Crystal, Space group, Theory, Density of states within about 0.4 eV of the Fermi level [states/eV per atom]
Ge3Si2C, P3m1, GGA-PBEsol, 0.105